Computed values

At the RPBE + harmonic transition-state theory on rescaled rev-vdW-DF2 geometries and vibrations level, oxygen ingress at the Si/Ti-terminated (0001) face of Ti₅Si₃ (2.1 O/nm², most stable site at depth ≤ 2.15 Å → most stable site at 2.15–4.3 Å depth) (remark: not checked against measurements) shows a log₁₀(k/s⁻¹) at 200 °C of -12.8, a log₁₀(k/s⁻¹) at 300 °C of -8.3 and a log₁₀(k/s⁻¹) at 400 °C of -5.2. At the transition-state theory on r²SCAN+rVV10 level, the reaction Al-O + H2O → Al-OH + H-O of one molecule with one Al-O bond in amorphous LaAlO3 (at one 1.75 Å bond picked as typical, with the attacked Al bonded to 4 O, and the leaving O to 2 Al and 2 La at angles of 85°, 121° and 126° to the bond) (remark: not checked against measurements; a learned potential made the glass; other bonds change too; the search is unsure in glasses with a metal; includes the molecule's move from another atom, where it may react more easily; no tunnelling or back reaction) shows an intrinsic rate constant at 400 °C with the molecule in place at the bond (log10 of the value in s⁻¹) of 8.4 and an intrinsic rate constant at 900 °C with the molecule in place at the bond (log10 of the value in s⁻¹) of 10.6. At the BEEF-vdW + harmonic transition-state theory on rescaled rev-vdW-DF2 geometries and vibrations level, B diffusion toward the bulk at the Si-terminated ZrSi₂(021) surface (c shortest, b longest axis, 1.6 B nm⁻², surface minimum → subsurface minimum no more than 2.58 Å deep) (remark: not checked against measurements; the saddle leads to a state with a displaced host atom) shows a log₁₀(k/s⁻¹) at 200 °C of 0.0, a log₁₀(k/s⁻¹) at 300 °C of 2.3 and a log₁₀(k/s⁻¹) at 400 °C of 4.0. According to RPBE + harmonic transition-state theory on rescaled rev-vdW-DF2 geometries and vibrations, inward diffusion of O at the Ni/Si-terminated NiSi(010) surface (axes b < a < c, the most weakly bound atom of an adsorbed layer of 10.4 O atoms/nm² (6 per cell), with the others left on the surface, from its most stable site on the surface to that up to 2.15 Å deep) (remark: not checked against measurements; a whole plane shifted sideways, so it may depend on the slab's size) has a log₁₀(k/s⁻¹) at 200 °C of -13.4, a log₁₀(k/s⁻¹) at 300 °C of -8.8 and a log₁₀(k/s⁻¹) at 400 °C of -5.5.